Within r²SCAN, La2Au [C2/m] is found to have a ħω_p (intraband, unscreened) of 3.11 eV, a smallest principal Drude plasma energy ħω_p of 2.83 eV, a lowest-energy plasmon of 10.87 eV, a plasmonic FOM (−Re ε/Im ε) at 633 nm of 0.72, an α_s (opaque sample) of 32 % and a luminous transmittance T_lum for a 10 nm thin film of 26 %.
Within r²SCAN, La3NiGa3 [C2/m] (remark: elastically unstable) is found to have a stiffness coefficient c11 of 62.3 GPa, a stiffness coefficient c12 of 37.6 GPa, a stiffness coefficient c13 of 45.4 GPa, a stiffness coefficient c22 of 83.3 GPa, a stiffness coefficient c23 of 50.4 GPa and a stiffness coefficient c33 of 74.9 GPa.
SrTiF5 [C2/c] was studied in r2SCAN+U, where its rate of change of the band gap with pressure equals -16.6 meV/GPa, its calculated derivative of the band gap with respect to ln V equals 0.83 eV, its calculated derivative of the smallest direct gap with respect to ln V equals 0.77 eV, its normalized volume derivative of the magnetic moment, (V/M)(dM/dV) equals 0.08 and its B equals 50.3 GPa.
Within r²SCAN, HgVTeO6 [C2/c] is found to have a 5d-projected electron count per Hg site in the occupied bands of 9.8, a VBM-referenced center of mass of the occupied Hg 5d partial DOS of -6.00 eV, a 3d-projected electron count per V site in the occupied bands of 2.9, a VBM-referenced center of mass of the occupied V 3d partial DOS of -3.45 eV, a 5s-projected electron count per Te site in the occupied bands of 0.7 and a VBM-referenced center of mass of the occupied Te 5s partial DOS of -10.69 eV.